Computed values

Within r2SCAN with half a core hole, an O atom (of a hydroxyl; neighbours Ga at 2.02 Å (which has 5 O), Ga at 2.06 Å (5 O), Zn at 2.06 Å (5 O); H at 0.985 Å; 0.98 Å from the defect) at interstitial H (charge +1; as a hydroxyl; nearest metals Ga at 2.6 Å, Zn at 2.6 Å, Ga at 2.6 Å, Ga at 2.9 Å and Ga at 3.3 Å) in In-Ga-Zn oxide (amorphous, 2:3:1 metal atomic ratio) (1 eV line broadening, absolute energy scale set by the measured peak of ZnO) (remark: not checked against measurements; a learned potential made the glass) is found to have a maximum cross-section σ_max of the 1st of 3 O K-edge absorption peaks of 1.03 Mb, an oxygen K-edge photoabsorption cross section at peak 2 of 3 of 1.03 Mb and an oxygen K-edge X-ray absorption cross section at peak 3 of 3 of 1.03 Mb.

Within r2SCAN on a learned potential's geometries, an additional Br atom in a-Ru₅₀Ta₅₀ (averaged over the simulated samples) (remark: a learned potential made the glass; too high, as those sites weren't relaxed in DFT) is found to have a median energy of the non-lowest sites above the most stable of 2.31 eV.

A Zn atom (neighbours O at 1.91, 1.93 and 1.98 Å; H at 1.80 Å; nearest metal Zn at 2.75 Å; 1.8 Å from the defect) at an O vacancy holding two H (charge +2; as one H on metal and a hydroxyl; the missing O was bonded to 4 Zn; nearest metals Zn at 1.7 Å, Zn at 2.0 Å, Zn at 2.2 Å, Zn at 2.6 Å and In at 3.1 Å) in amorphous In-Zn oxide (In:Zn = 1:5) was studied in DFT (r2SCAN) (remark: not checked against measurements; a learned potential made the glass; includes a lasting rearrangement of the glass; without the cell's charged background, about 0.2 eV higher per unit of positive charge; with the core hole its sign may differ), where its initial-state contribution to the Zn 1s binding energy shift from the average over Zn atoms in the defect-free film equals 0.59 eV and its initial-state chemical shift of the Zn 1s XPS binding energy from the same atom's defect-free value equals 0.79 eV.

Within r2SCAN with a full core hole, an O atom (of a hydroxyl; neighbours Zn at 2.02 Å (which has 4 O), Zn at 2.09 Å (4 O), In at 2.33 Å (6 O); H at 0.967 Å; 0.97 Å from the defect) at interstitial H (charge +1; as a hydroxyl; nearest metals Zn at 2.4 Å, Zn at 2.5 Å, Zn at 2.5 Å, In at 2.8 Å and Zn at 2.9 Å) in amorphous InZnO_x (In/Zn = 2/1) (1 eV line broadening, absolute energy scale set by the measured peak of ZnO) (remark: not checked against measurements; a learned potential made the glass) is found to have a maximum cross-section σ_max of the 1st of 2 O K-edge absorption peaks of 1.07 Mb and an oxygen K-edge photoabsorption cross section at peak 2 of 2 of 1.01 Mb.

Within RPBE, Pd diffusion along the fcc Cu Σ3[1-10](111) STGB (remark: the same calculation in r2SCAN missed its lab check) is found to have an activation energy for migration of the Pd–vacancy pair on Cu sites along [1-10] of 0.78 eV and an activation energy for migration of the Pd–vacancy pair on Cu sites along [11-2] of 0.78 eV.

formerly bare VN(100) after exchanging 6.0 N per nm² for Cl at 3 Cl per N (in-plane supercell area: 0.67 nm2) was studied in rev-vdW-DF2//r2SCAN+rVV10 (remark: a rebuilt layer, which a real surface needn't reach; its electronic state is in doubt), where its electron work function equals 5.64 eV and its work-function difference, modified minus unmodified surface equals 1.60 eV.

an additional F atom in a-Ti₄₂C₁₇N₄₁ (avg. over cells, site of lowest energy) was studied in DFT (r2SCAN) (remark: a most stable site has a host atom moved to another place, and a lower one may have been missed; a learned potential made the glass), where its d_min(F–host) equals 2.01 Å and its Nc of F equals 2.7.

Within r2SCAN+rVV10, a shorted metal/ZnO/metal structure ((0001)-oriented wurtzite film, Hf(0001) electrodes) (8 cation planes, hcp Hf clamped to the film's in-plane lattice parameter, single-domain film) (remark: not checked against measurements; an interface reacted; a band edge is near the Fermi level in r2SCAN+rVV10, so carriers may spill into the film) is found to have a polarisation along the film normal at mid-thickness as a proportion of its bulk value of 101 %.

Within LAK on r2SCAN geometries, a Ga atom (neighbours O at 1.84, 1.85 and 1.89 Å; H at 1.57 Å; nearest metal Ga at 2.95 Å; 1.57 Å from the defect) at an O vacancy holding one H (charge -1; as H on metal; the missing O was bonded to 3 Ga; nearest metals Ga at 1.4 Å, Ga at 1.9 Å, Ga at 2.0 Å, Ga at 3.2 Å and Ga at 3.5 Å) in amorphous InGaO_x (In/Ga = 1/5) (remark: such values missed their lab check; a learned potential made the glass; metals trap two of the electrons, and in HSE06 such forms are almost never as stable as charge +1) is found to have a nuclear quadrupole coupling constant C_Q of ⁷¹Ga of -19.2 MHz and an asymmetry ηQ of the quadrupole coupling tensor of 0.60.

A hafnium substitutional on yttrium complexed with a germanium substitutional on yttrium in bixbyite Y₂O₃ (charge -2, on the Y site with 6 O at 2.28 Å and the Y site with 6 O at 2.25 to 2.33 Å, atom: Hf with 6 O at 1.97 to 2.22 Å, part of the defect) was studied in DFT (r2SCAN), where its ground-state Bader charge of Hf equals 2.60 e.

an intact In–O bond close to the Al₂O₃/In₀.₅Ga₀.₅As(001) interface with cation termination (0.5 Å into the amorphous Al2O3 from interface 1, the upper cation-terminated (001) face of In0.5Ga0.5As against Al2O3, total charge 0, reaction: In-O + H2O → In-OH + H-O) was studied in DFT (r2SCAN) (remark: one path at one site in one model; not checked against measurements), where its Ea (forward) equals 0.47 eV.

gaseous InMePh (name: methyl(phenyl)indium) was studied in G0W0@ωB97X-D3(BJ)//ωB97X-D3(BJ) (remark: not checked against measurements), where its binding energy of the occupied level numbered 1 from the HOMO, degenerate sets counted once equals 7.1 eV, its binding energy of the occupied level numbered 2 from the HOMO, degenerate sets counted once equals 8.9 eV, its binding energy of the occupied level numbered 3 from the HOMO, degenerate sets counted once equals 9.1 eV, its binding energy of the occupied level numbered 4 from the HOMO, degenerate sets counted once equals 9.5 eV, its binding energy of the occupied level numbered 5 from the HOMO, degenerate sets counted once equals 11.8 eV and its binding energy of the occupied level numbered 6 from the HOMO, degenerate sets counted once equals 12.0 eV.